Calculated properties

formula; symmetry; case; functional; density of states within about 0.2 eV of the Fermi energy [states/eV per atom]
SnInCu2Pd2(100) surface; #107; d_slab = 5.6 Å; r²SCAN; 0.382
NiRh4Ir4; -; (110)-cut slab, thickness: approx. 11 Å, indexing: ordered cell, substitution: Pt for outermost Ir; GGA-PBEsol; 1.332
Zr2Ni2Ge3(110) surface; #63; d_slab = 7.6 Å; HSE; 0.416
PtHfSe3Te; #8; freestanding sheet, 1-layer-thick film; r2SCAN+D3(BJ); 0.183
Pt5Ta; -; (110)-cut slab, roughly 14 Å in thickness, a {311} face of the cubic parent, outermost platinum substituted with palladium; r²SCAN; 0.576
Al2InTi3(101) surface; #123; d_slab = 8.4 Å; r2SCAN+D3(BJ)-ATM; 1.007
Ga2PdRu(110) surface; #123; d_slab = 8.6 Å; GGA-PBEsol; 0.496
TaWSe4; Pmma; sheet, 1 layer; optB86b-vdW; 0.521
RuV3(001) surface; #63; d_slab = 4.2 Å; GGA-PBEsol; 1.456
CuAg3; -; (0001)-cut slab, around 9 Å in thickness; PBEsol+D3; 0.229
RhGe4(10-10) surface; #152; d_slab = 14.3 Å; r²SCAN; 0.299
ZnAgPt2Sc4(11-20) surface; #166; d_slab = 4.7 Å; GGA-PBEsol; 0.928